{"compound": "bare Rh(111)", "system": "O atom (bonded to 3 Rh of the surface) of the adsorbed product of the step OMe* → O* + CH3* (earlier: OMe is adsorbed alone), coverage 1.01 per nm²", "method": "r2SCAN+rVV10", "remark": "the product may have lower forms", "shortest O–Rh_surf bond distance [Å]": 1.98, "distance from O to the farthest surface Rh atom bonded to it [Å]": 1.99, "height h above the top non-H atom of the adsorbate-free slab [Å]": 1.3}
{"compound": "Si(111):Br (1 Br per top Si)", "system": "etch step (*Si)3SiBr + MeOH(g) → (*Si)3Si(OCH3) + HBr(g) (MeOH replacing Br), 1.15 nm² cell", "method": "r2SCAN+rVV10", "remark": "its k-points omit Γ, so the gap may be too wide", "lowest unoccupied orbital energy ε_LUMO of the slab relative to E_vac (post-step, any volatile product removed) [eV]": -4.19}
{"compound": "an O vacancy in amorphous Sn-Zn oxide (Sn:Zn = 2:1)", "system": "mean over 4 sites with 2 Sn + 1 Zn around the O site", "method": "hybrid DFT (HSE06)", "remark": "a learned potential made the glass; probably too shallow; leaves out levels buried in the valence band; some of its traps are shallow in r2SCAN, and may ionise in a larger cell", "filled KS defect level referenced to the conduction-band minimum, charge 0 [eV]": -1.20}
{"compound": "gas-phase ion-pair formation e⁻ + Ni(OH)(iPr-amd) → Ni(iPr-amd)⁺ + OH⁻ + e⁻", "system": "iPr-amd: N,N'-diisopropylacetamidinato", "method": "PBE0-D3(BJ)//ωB97X-D3(BJ)", "remark": "not checked against measurements", "thermodynamic threshold energy at 0 K [eV]": 8.39}
{"compound": "wurtzite GaN", "space_group": "P63mc", "system": "Sn on Ga's site next to interstitial H, net spin 1 μB at charge +1 and 0 μB at charge 0, in a metastable form at charge 0", "method": "DD-r2SCAN", "remark": "one charge is never the lowest (negative U); such values missed their lab check", "E(q = +1, Req of q = 0) − E(q = +1, Req of q = +1) [eV]": 0.81, "Huang-Rhys parameter for charge state +1, from the relaxed geometry of charge state 0": 21, "energy of the effective phonon mode at charge +1, 1D configuration coordinate for the +1/0 transition [meV]": 35, "E(q = 0, Req of q = +1) − E(q = 0, Req of q = 0) [eV]": 0.85, "Huang-Rhys parameter for charge state 0, from the relaxed geometry of charge state +1": 20, "energy of the effective phonon mode at charge 0, 1D configuration coordinate for the +1/0 transition [meV]": 38}
{"compound": "Mo1 Si2", "space_group": "I4/mmm, tetragonal", "system": "0.2 at.% excess Si", "method": "r2SCAN + transition-state theory with r2SCAN vibrations", "remark": "this method missed its lab check on diffusion in compounds; a lower path may exist; may not be converged with the cell's size", "activation energy for net-transport (non-tracer) diffusion of Mo along the c axis at 300 °C [eV]": 6.61, "log₁₀ of the c-axis Mo diffusivity for net mass transport (not the tracer diffusivity) in cm²/s at 100 °C": -91.4, "log₁₀ of the c-axis Mo diffusivity for net mass transport (not the tracer diffusivity) in cm²/s at 300 °C": -60.3, "log₁₀ of the c-axis Mo diffusivity for net mass transport (not the tracer diffusivity) in cm²/s at 400 °C": -51.7, "pre-exponential factor of the net-transport (non-tracer) diffusion coefficient of Mo along the c axis [cm²/s]": 0.007, "Va of D_Mo parallel to the c-axis (net-transport diffusivity, not tracer) [atomic volumes]": 0.10}
{"compound": "clean (-111) face of HfO₂ in the monoclinic phase", "system": "F atom (bonded to N; one of 3 alike) of intact adsorbed NF3, coverage 0.76 per nm²", "method": "r2SCAN on r2SCAN+rVV10 geometries", "remark": "at best metastable, as a reacted form is lower; less sure, as electrons probably drifted into a level that the hole pulls down", "Bader charge of F with the core hole (hole charge included) [e]": 0.21, "gain in QTAIM electron population of the adsorbate due to the core hole (exaggerates the charge transfer)": 0.32}
{"compound": "wurtzite AlN", "system": "defect pair of Sc at the Al position and Y at the Al position (ScAl–YAl), charge -1, spin 1/2, about C1 symmetry, nucleus: N with 4 Al at 1.87 to 1.93 Å, 3.62 Å from the atom with the most spin", "method": "hybrid DFT (HSE06)", "remark": "the sign means little, as η is near 1", "¹⁴N quadrupole coupling constant e²qQ/h [MHz]": 0.13, "asymmetry of the EFG tensor": 0.93}
{"compound": "Nb5 cluster on freestanding monolayer MoS₂ with one in 16 top S atoms missing", "system": "unreacted with the surface", "method": "DFT-PBEsol", "remark": "the same calculation in r2SCAN+rVV10 missed its lab check; rests on an intact structure that is metastable against reacting with the surface; the flat form isn't level", "energy of the non-flat (heaped or upright) geometry referenced to the flat-lying geometry [eV]": -0.44}
{"compound": "amorphous phase of In-Ga-Zn-O with 1:1:4 cation stoichiometry", "system": "O atom (bonded to 1 In, 1 Ga and 2 Zn at 1.90 to 2.17 Å), defect-free, quenched sample 6", "method": "DFT (r2SCAN)", "remark": "such values missed their lab check; a learned potential made the glass", "¹⁷O C_Q [MHz]": 3.64, "asymmetry ηQ of the quadrupole coupling tensor": 0.30}
{"compound": "SiBr₂N(CH₃)₂* → N(CH₃)₂* + SiBr₂* on the Si-terminated HfSi(210) surface (b < c < a)", "method": "harmonic transition-state theory on rev-vdW-DF2", "remark": "this method missed its lab check on barriers; a bond is so stretched that an adsorbate may be little more than its pieces; the barrier may be far too high, as the path may not begin at the reactant's lowest pose", "log10 of the forward rate constant in s⁻¹ at 200 °C": 1.3, "log10 of the forward rate constant in s⁻¹ at 300 °C": 3.4, "log10 of the forward rate constant in s⁻¹ at 400 °C": 4.9}
{"compound": "amorphous InGaZnO₄ with 6.9 OH/nm²", "system": "band of the O-H stretch of OH bonded to Ga (one mode per cell) at the reacting site before the step O-H* + O-AlMe2* → (O)2AlMe* + CH4 (earlier: AlMe3 monomer binds at O-H and loses Me as CH4), 1.2 nm² cell", "method": "DFT-PBEsol", "remark": "not checked against measurements; one small patch, and a learned potential made the glass; rough, from few k-points", "IR band intensity per simulation cell (sum over both field directions parallel to the surface) [km/mol]": 47}